Computed values

B2 ruthenium aluminide, at 300 K / DFT (r2SCAN) / cubic anharmonicity of the forces at classical thermal amplitudes as a percentage of the harmonic term: 14 / percentage contribution of four-phonon processes to the scattering of heat-carrying phonons: 10 / percent of lattice heat conduction due to interband phonon tunneling: 0.00